* GeHf2N4 (#122): MS-PBEl (remark: doubtful: the cell and its end members may not have kept one structure) ΔH_mix relative to Hf3N4 (I-43d) and Ge3N4 (I-43d) 30.23 meV atom⁻¹
* Ge5HfN8 (#82): HSE06 (remark: doubtful: it includes the strain energy of another functional's geometry) ΔH_mix relative to Hf3N4 (I-43d) and Ge3N4 (I-43d) 82.48 meV atom⁻¹
* Ge2HfN4 (#122): MS-PBEl (remark: doubtful: the cell and its end members may not have kept one structure) ΔH_mix relative to Hf3N4 (I-43d) and Ge3N4 (I-43d) 74.09 meV atom⁻¹